DFT results

crystal, symmetry, method, result
V2Rh5Ir, Amm2, r2SCAN meta-GGA, density of states at the Fermi level 0.53 per eV per atom
tetragonal Mg₄CuAu₅, P4/mmm, r2SCAN meta-GGA, minimum copper–gold bond distance d_min 2.71 Å; minimum magnesium–gold bond distance d_min 2.79 Å
monoclinic Ba₂AgGaN, P2₁/m, r2SCAN+rVV10, elastic constant C46 -0.3 GPa
orthorhombic SrNiCu₃, Cmcm, r2SCAN meta-GGA, L* (CIELAB colour) 81; a* (CIELAB colour) 0.00; color parameter b* 7; chroma (C*ab) 7
tetragonal TiCu₅Ga₂, P4/mmm, r2SCAN meta-GGA, R at λ = 450 nm 53 %; R at λ = 550 nm 49 %; R at λ = 633 nm 47 %; R at λ = 650 nm 48 %
tetragonal Ca₂Cu₄GaSn₃, P4̄m2, r2SCAN meta-GGA, cell volume per atom 20.0 A^3/atom
orthorhombic YbPdGe₂, Immm, r2SCAN meta-GGA, L* (CIELAB colour) 77; a* (CIELAB colour) 1; color parameter b* 5; chroma (C*ab) 5
cubic Zr₂Ru₆C, Fm3̄m, HSE06 hybrid DFT, theoretical E_gap 0.00 eV
triclinic C₂₄H₂₀Br₂N₂O₄, P1̄, r2SCAN+rVV10, average QTAIM atomic volume of C 9.6 Å^3; average QTAIM atomic volume of H 6.5 Å^3; average QTAIM atomic volume of O 13.7 Å^3; average QTAIM atomic volume of N 14.3 Å^3; average QTAIM atomic volume of Br 34.5 Å^3
rhombohedral Li₂TiCl₆, R3̄, r2SCAN+rVV10, CBM effective mass 6.90 m₀
hexagonal Nb₂RuAl₃, P6₃/mmc, r2SCAN meta-GGA, σ_abs/V for a small spherical nanoparticle in water at λ = 400–700 nm 13 μm²/μm³; σ_abs/V for a small spherical nanoparticle in water at λ = 700–1350 nm 4.7 μm²/μm³
triclinic CdInGaTeSe₃, P1, r2SCAN+rVV10, average Bader charge of Cd 0.74 e; average Bader charge of In 1.05 e; average Bader charge of Ga 0.98 e; average Bader charge of Te -0.49 e; average Bader charge of Se -0.76 e
triclinic BaLaCoNbO₆, P1, r2SCAN+U, EFG Vzz (Ba) -7.14 ×10²¹ V/m²; Ba quadrupolar asymmetry parameter ηQ 0.33; magnitude of CQ(Ba) 40.7 MHz; highest NQR transition frequency for Ba 20.7 MHz; EFG Vzz (La) -10.2 ×10²¹ V/m²; La quadrupolar asymmetry parameter ηQ 0.22
rhombohedral BaCdSbI, R3̄m, r2SCAN+rVV10, EFG Vzz (Ba) 0.35 ×10²¹ V/m²; Ba quadrupolar asymmetry parameter ηQ 0.00; magnitude of CQ(Ba) 1.99 MHz; highest NQR transition frequency for Ba 0.993 MHz; EFG Vzz (Cd) 0.56 ×10²¹ V/m²; Cd quadrupolar asymmetry parameter ηQ 0.00
Li2Ca3Br8, Cmce, r2SCAN+rVV10, distance to the convex hull 21 meV atom⁻¹; cohesive energy (E_coh) 3.78 eV atom⁻¹; ρ 3.31 g cm⁻³
AsP, P2/m, r2SCAN+rVV10, ε2 at 0.5 eV excluding the intraband (Drude) term 6.4; ε2 at 0.75 eV excluding the intraband (Drude) term 4.2; ε2 at 1 eV excluding the intraband (Drude) term 3.2; ε2 at 1.25 eV excluding the intraband (Drude) term 3.3; ε2 at 1.5 eV excluding the intraband (Drude) term 5.1; ε2 at 2 eV excluding the intraband (Drude) term 9.6